Calculated properties

With GFN1-xTB (tight binding), we obtain for GeSi2N4 [P21/m, No. 11] (+1% uniaxial strain along [001]) a V/N of 11.9 Å^3/atom. With PBE+U, we obtain for Ag2V3BiO8 [P2/c, No. 13] a formation energy per atom of -1.82 eV atom⁻¹. Calculations on AlBN2 [P3m1, No. 156] with DFT-PBEsol yield an average high-frequency dielectric constant of 4.876. Calculations on Hf2ZrNbO8 [Pmm2, No. 25] (+2.4% uniaxial strain along [001], other dimensions held) with DFT-PBEsol yield a total energy per atom referenced to zero strain of 5.265 meV atom⁻¹ and a stress along the uniaxial loading direction (positive for tension) of 6.771 GPa. With PET-OMAD-S (machine-learned potential), we obtain for In3Ga2AlN6 [Cm, No. 8] a minimum optical phonon frequency ω_min at the Γ point (imaginary modes negative) of 82.73 cm⁻¹. Calculations on InGaAlAs3 [P3m1, No. 156] with GFN1-xTB (tight binding) yield an isotropic shear modulus μ (Hill approximation) of 17.51 GPa, a Hill-averaged Young's modulus of 47.90 GPa, a C11 of 92.34 GPa, a C12 of 45.93 GPa, a C13 of 42.66 GPa and a C33 of 96.85 GPa. Calculations on RbAgO [I4/mmm, No. 139] (-1.5% biaxial strain in the (100) plane) with WC yield an electron effective mass of 0.50 m0. Calculations on YGaN2 [I41/amd, No. 141] (on the lattice of YAlN2) with DFT-PBEsol yield a calculated Eg^dir of 1.593 eV.